First-principles data

Task: estimate the DFT (r2SCAN) result for tetragonal Pd5InP (No. 123).
Answer: density of states N(E) averaged over approximately E_F ± 0.2 eV 0.152 states/eV per atom

Q: What does rMS-RPBEl give for tetragonal V2CuAl (No. 123)?
A: The density of states N(E) averaged over approximately E_F ± 0.2 eV is 0.851 states/eV per atom and the average Fermi velocity is 3.240 10⁵ m/s.

Q: What does DFT-PBEsol give for tetragonal Fe2CoGe (No. 123)?
A: The density of states N(E) averaged over approximately E_F ± 0.2 eV is 0.874 states/eV per atom, the average Fermi velocity is 1.820 10⁵ m/s, the spin polarization near E_F is -61.04 %, the largest local magnetic moment (spin contribution) is 2.219 Bohr magnetons, the elastic modulus C11 is 237.0 GPa and the elastic modulus C12 is 239.6 GPa.

Task: estimate the hybrid DFT (HSE06) result for orthorhombic TaMoN2 (No. 31).
Answer: density of states N(E) averaged over approximately E_F ± 0.2 eV 0.328 states/eV per atom

Q: What does PBEsol+SOC give for anti-ThCr2Si2-type Er2BiO2 (I4/mmm)?
A: The density of states N(E) averaged over approximately E_F ± 0.2 eV is 1.906 states/eV per atom, the largest local magnetic moment (spin contribution) is 2.563 Bohr magnetons and the maximum absolute local orbital moment is 3.838 Bohr magnetons.

Task: estimate the WC result for PdSi2 (Pnnm).
Answer: density of states N(E) averaged over approximately E_F ± 0.2 eV 0.314 states/eV per atom

Task: estimate the DFT (r2SCAN) result for HfGaZn (Imma) (on the lattice of HfGaAl).
Answer: density of states N(E) averaged over approximately E_F ± 0.2 eV 0.510 states/eV per atom, ħω_p (directional average) 3.962 eV and direction-averaged resistivity scaling figure of merit (ρ_0λ) 14.65 10⁻¹⁶ Ω m²

Q: What does DFT (r2SCAN) give for tetragonal Fe4Cu5 (No. 139)?
A: The density of states N(E) averaged over approximately E_F ± 0.2 eV is 0.555 states/eV per atom, the spin polarization near E_F is -55.74 %, the modulus of rigidity (Hill average) is 47.02 GPa, the VRH-averaged elastic modulus E is 128.1 GPa, the elastic modulus C11 is 220.6 GPa and the elastic modulus C12 is 103.5 GPa.

Q: What does DFT (r2SCAN) give for rhombohedral La2NiSn (No. 160)?
A: The density of states N(E) averaged over approximately E_F ± 0.2 eV is 0.518 states/eV per atom and the average Fermi velocity is 3.430 10⁵ m/s.

Q: What does DFT (r2SCAN) give for rhombohedral Ti2CoAl3 (No. 166)?
A: The density of states N(E) averaged over approximately E_F ± 0.2 eV is 0.854 states/eV per atom.

Q: What does r2SCAN-L give for tetragonal BaPdGe3 (No. 107) (at 2 GPa)?
A: The density of states N(E) averaged over approximately E_F ± 0.2 eV is 0.403 states/eV per atom.

Task: estimate the LDA+SOC result for cubic Ta2WRu (No. 225) (remark: doubtful).
Answer: density of states N(E) averaged over approximately E_F ± 0.2 eV 0.479 states/eV per atom and average Fermi velocity 2.940 10⁵ m/s

Task: estimate the DFT (LDA) result for orthorhombic NiCuAl (No. 44).
Answer: density of states N(E) averaged over approximately E_F ± 0.2 eV 0.446 states/eV per atom and average Fermi velocity 6.374 10⁵ m/s

Task: estimate the DFT (r2SCAN) result for tetragonal ZrCoNiSi2 (No. 119) (-2% uniaxial strain along [001]).
Answer: density of states N(E) averaged over approximately E_F ± 0.2 eV 0.366 states/eV per atom, spin polarization near E_F 8.77 %, largest local magnetic moment (spin contribution) 1.011 Bohr magnetons, strain energy per atom 3.802 meV per atom and uniaxial stress (tension positive) -4.600 GPa

Task: estimate the DFT (r2SCAN) result for Sc3Se2S2 (C2/m) (+3% biaxial strain in the (001) plane, other dimensions held).
Answer: density of states N(E) averaged over approximately E_F ± 0.2 eV 0.328 states/eV per atom, strain energy per atom 19.01 meV per atom and mean in-plane stress (negative in compression) 4.408 GPa

Q: What does DFT-PBEsol give for hexagonal La2PdNiSb2 (No. 187)?
A: The density of states N(E) averaged over approximately E_F ± 0.2 eV is 0.548 states/eV per atom, the modulus of rigidity (Hill average) is 33.65 GPa, the VRH-averaged elastic modulus E is 89.64 GPa, the elastic modulus C11 is 156.2 GPa, the elastic modulus C12 is 100.3 GPa and the elastic modulus C13 is 59.40 GPa.

Q: What does DFT (r2SCAN) give for orthorhombic HfNbN (No. 65)?
A: The density of states N(E) averaged over approximately E_F ± 0.2 eV is 0.522 states/eV per atom, the ħω_p (directional average) is 4.685 eV and the direction-averaged resistivity scaling figure of merit (ρ_0λ) is 11.55 10⁻¹⁶ Ω m².

Task: estimate the DFT (r2SCAN) result for monoclinic ordered TiSi0.25Ge0.75 (No. 8) (on the lattice of Sn4SiGe3).
Answer: density of states N(E) averaged over approximately E_F ± 0.2 eV 0.675 states/eV per atom, spin polarization near E_F 37.90 % and largest local magnetic moment (spin contribution) 0.988 Bohr magnetons

Q: What does hybrid DFT (HSE06) give for monoclinic YZn2Si2 (No. 12) (on the lattice of YAl2Si2)?
A: The density of states N(E) averaged over approximately E_F ± 0.2 eV is 0.245 states/eV per atom.

Q: What does optB88-vdW give for cubic AgGeSb (No. 216)?
A: The density of states N(E) averaged over approximately E_F ± 0.2 eV is 0.286 states/eV per atom and the average Fermi velocity is 5.844 10⁵ m/s.

Q: What does r2SCAN+rVV10 give for tetragonal MoTa2NbC4 (No. 123)?
A: The density of states N(E) averaged over approximately E_F ± 0.2 eV is 0.369 states/eV per atom.

Q: What does hybrid DFT (HSE06) give for monoclinic Nb5Hf (No. 12)?
A: The density of states N(E) averaged over approximately E_F ± 0.2 eV is 1.123 states/eV per atom.

Q: What does DFT-PBEsol give for rhombohedral RuPt2Al4 (No. 166) (+1% uniaxial strain along [0001])?
A: The density of states N(E) averaged over approximately E_F ± 0.2 eV is 0.262 states/eV per atom, the strain energy per atom is 1.069 meV per atom and the uniaxial stress (tension positive) is 2.274 GPa.

Q: What does DFT (r2SCAN) give for tetragonal TiMnPt2 (No. 139)?
A: The density of states N(E) averaged over approximately E_F ± 0.2 eV is 0.698 states/eV per atom, the average Fermi velocity is 3.502 10⁵ m/s, the spin polarization near E_F is -44.07 % and the largest local magnetic moment (spin contribution) is 3.973 Bohr magnetons.

Task: estimate the AM05 result for orthorhombic Hf3NiN (No. 63).
Answer: density of states N(E) averaged over approximately E_F ± 0.2 eV 0.427 states/eV per atom

Q: What does hybrid DFT (HSE06) give for CoNiZn2 (P4/mmm)?
A: The density of states N(E) averaged over approximately E_F ± 0.2 eV is 0.299 states/eV per atom and the average Fermi velocity is 5.940 10⁵ m/s.

Task: estimate the TM result for orthorhombic NbWAsP (No. 44).
Answer: density of states N(E) averaged over approximately E_F ± 0.2 eV 0.412 states/eV per atom and average Fermi velocity 4.756 10⁵ m/s

Experimentally, unstrained Pd (Fm-3m) has a plasma energy of 6.5 eV (crystalline, Drude range up to 0.16 eV, damping 0.16 eV, optical).
Task: estimate the DFT-PBEsol result for Pd (+1.2% uniaxial strain along [110]).
Answer: density of states N(E) averaged over approximately E_F ± 0.2 eV 2.199 states/eV per atom, average Fermi velocity 2.972 10⁵ m/s, ħω_p (directional average) 7.471 eV, direction-averaged resistivity scaling figure of merit (ρ_0λ) 4.037 10⁻¹⁶ Ω m², strain energy per atom 0.938 meV per atom and uniaxial stress (tension positive) 1.586 GPa

Task: estimate the DFT (r2SCAN) result for La2CoSi (R3m).
Answer: density of states N(E) averaged over approximately E_F ± 0.2 eV 0.950 states/eV per atom and average Fermi velocity 2.413 10⁵ m/s

Q: What does SOGGA11 give for TaNb6In (Pm-3)?
A: The density of states N(E) averaged over approximately E_F ± 0.2 eV is 0.981 states/eV per atom.

Q: What does DFT (LDA) give for tetragonal CaPtSiN (No. 129)?
A: The density of states N(E) averaged over approximately E_F ± 0.2 eV is 0.196 states/eV per atom.

Q: What does DFT-PBEsol give for cubic Ba3AlO (No. 221) (on the lattice of Ca3AlO)?
A: The density of states N(E) averaged over approximately E_F ± 0.2 eV is 0.771 states/eV per atom, the ħω_p (directional average) is 5.119 eV and the direction-averaged resistivity scaling figure of merit (ρ_0λ) is 10.78 10⁻¹⁶ Ω m².